Calculated properties

Pt9RuW2 [P4/mmm] by r²SCAN → elastic stiffness constant C33 379.1 GPa, elastic stiffness constant C44 129.8 GPa, Poisson's ratio (Hill) 0.342, longitudinal wave speed cL in a polycrystal 4.559 km/s, speed of sound (shear waves, polycrystal) 2.235 km/s, Debye characteristic temperature from elastic data 301.9 K
beta-InSe, pressure: 1 GPa by LDA → frequency of the lowest Γ-point optical mode (negative values denote imaginary frequencies) 22.04 cm-1
In2Sr3O6 [I4/mmm], -0.75% (001) biaxial strain by r²SCAN → lattice strain Δd/d0 of the (001) planes 0.536 %
VInO4 [Cmcm], pressure: 15 GPa by r²SCAN → computed band gap 2.18 eV
La2Sn2O7 [Fd-3m], -3% uniaxial strain along [001] by revTPSS → mh* (harmonic average over directions) 0.964 m₀, E(ε) − E(0) 8.025 meV atom⁻¹, σ_uniaxial (tensile > 0) -5.795 GPa
CrNa3H6 [C2/m], -1.5% (001) biaxial strain by PBEsol+SOC → net spin moment 0.30 μ_B/atom
Co3RhTi4 [P4/mmm] by r²SCAN → density of states within about 0.2 eV of the Fermi energy 0.758 states/eV per atom, spin polarisation near the Fermi level 58.40 %, largest local magnetic moment (spin contribution) 1.462 Bohr magnetons
Ga4Au3AgO8 [R-3m] by PBEsol (remark: without LO-TO splitting) → highest phonon wavenumber at q = 0 (without LO–TO splitting) 662 cm-1
Mg6Te5Se [C2/m], +1.2% [001]/[010] shear strain by SevenNet-l3i5 (machine-learned potential) → E(ε) − E(0) 0.311 meV atom⁻¹, stress in shear 0.324 GPa
BiCoHf3 [P2_1/m] by PET-OMat-S (machine-learned potential) → G_VRH 36.81 GPa, Hill-averaged Young's modulus 94.79 GPa, Poisson's ratio (Hill) 0.288, longitudinal wave speed cL in a polycrystal 3.157 km/s, speed of sound (shear waves, polycrystal) 1.724 km/s, Debye characteristic temperature from elastic data 205.7 K
Cd3Be5S4Se4 [P3m1] by r²SCAN → mean atomic volume 19.7 Å³/atom
RhRb2CsO4 [I-4m2] by SCAN+rVV10 (remark: doubtful: it includes the strain energy of another functional's geometry) → formation energy -1.30 eV atom⁻¹
AlSbSe4 [C2/m] by HSE06 → density of states within about 0.2 eV of the Fermi energy 0.291 states/eV per atom
HgLiRbKF6 [P4/nmm] by r2SCAN-L (remark: doubtful: it includes the strain energy of another functional's geometry) → E − E(F-43m ordering) -0.906 meV atom⁻¹
NiCo4WNb2 [Pmmm] by PET-OMat-S (machine-learned potential) → G_VRH 89.81 GPa, Hill-averaged Young's modulus 236.6 GPa, Poisson's ratio (Hill) 0.317, longitudinal wave speed cL in a polycrystal 5.617 km/s, speed of sound (shear waves, polycrystal) 2.908 km/s, Debye characteristic temperature from elastic data 412.4 K
Sb2O3 [R-3c] by HSE06+BSE → reflectivity R(λ = 589 nm) 20.28 %, optical constant n at 589 nm 2.638; vs expt.: Sb2O3 (valentinite): refractive index 2.35 (biaxial crystal)